First-principles data

At the r2SCAN + SOC level, orthorhombic SnCa2 (remark: The undoped crystal's own electrons and holes change the coefficient by 10 μV/K or more up to 10¹⁹ per cm³ at 600 K and up to 10²⁰ at 900 K, and the second set's often at heavier doping and lower temperature too. Those values, of which some even have their sign reversed, hang on the gap, and on giving electrons and holes the same relaxation time. r2SCAN usually makes a gap too narrow. HSE06 gives these bands a gap of 0.37 eV) shows a conductivity-to-relaxation-time ratio (undoped, a direction, 300 K) of 0.0062 ×10¹⁸ per Ω m s, a conductivity-to-relaxation-time ratio (undoped, a direction, 600 K) of 0.34 ×10¹⁸ per Ω m s, a conductivity-to-relaxation-time ratio (undoped, a direction, 900 K) of 1.7 ×10¹⁸ per Ω m s, a ratio of b-axis electrical conductivity to relaxation time at 300 K without doping of 0.0064 ×10¹⁸ per Ω m s, a ratio of b-axis electrical conductivity to relaxation time at 600 K without doping of 0.28 ×10¹⁸ per Ω m s and a ratio of b-axis electrical conductivity to relaxation time at 900 K without doping of 1.3 ×10¹⁸ per Ω m s.
At the r2SCAN meta-GGA level, Y2Ba9Si6O24 (R-3) shows a position of the strongest infrared absorption band of 832 cm⁻¹, an IR intensity of the most intense mode of 6784 km/mol, a total IR intensity of 29785 km/mol and a highest polar LO phonon frequency of 1060 cm⁻¹.
According to r2SCAN meta-GGA, Li2Si3O7 (Pbcm) (300 K) has a frequency at 50% cumulative lattice thermal conductivity for 100 nm grains of 138 cm⁻¹ and a frequency at 90% cumulative lattice thermal conductivity for 100 nm grains of 365 cm⁻¹.
At the r2SCAN meta-GGA level, Ba3P3N7 (P2/c) shows an ε∞ of 4.60, an ionic dielectric constant of 8.49, a RI of 2.15, a double refraction of 0.079, a below-gap reflectance of 0.133 and an electronic polarizability αe of 25.5 Å³ per formula unit.
According to r2SCAN+rVV10, AlZn2CuTe4 (I-42m) (remark: without LO-TO splitting) has a highest phonon wavenumber at q = 0 (without LO–TO splitting) of 308 cm⁻¹.
At the r2SCAN meta-GGA level, CaSnO2S (P4mm) shows a dimensionless Fröhlich coupling strength for electrons of 0.899, a binding energy of the electron polaron of 52 meV, a polaron mass for electrons of 0.24 m0, a hole Fröhlich coupling constant of 2.65, an Eb (hole polaron) of 157 meV and a mean longitudinal optical phonon energy of 57 meV.
At the r2SCAN meta-GGA level, 1:2 ordered perovskite Nb2CaBa3O9 (remark: has imaginary modes) shows a minimum phonon frequency (negative if imaginary) of -56 cm⁻¹, a frequency of the highest phonon mode of 827 cm⁻¹ and a maximum longitudinal phonon frequency at the Gamma point of 820 cm⁻¹.
At the r2SCAN meta-GGA level, Al3Mn4 (C2/m) shows a Mn phonon band center of 177 cm⁻¹ and an Al phonon band center of 259 cm⁻¹.